| Crystal | Case | Method | Remark | Result |
|---|---|---|---|---|
| RhCl(CO)2 on the Al/Rh-terminated (110) surface of RhAl at an initial H coverage of 11.9 atoms nm⁻² | 1.01 nm² cell | RPBE//rev-vdW-DF2 | the same calculation in rev-vdW-DF2 missed its lab check on clean surfaces; an adsorbed state may be short-lived; it may split as it lands | change in adsorption energy from the clean surface (positive if weaker) 0.21 eV |
| the gas-phase dissociative electron attachment e⁻ + Zr(NEt2)2 → Zr(NEt2) + NEt2⁻ | - | B2GP-PLYP-D3(BJ)//ωB97X-D3(BJ) | not checked against measurements; a ground state's spin is unsure | thermochemical threshold energy at 0 K 3.24 eV |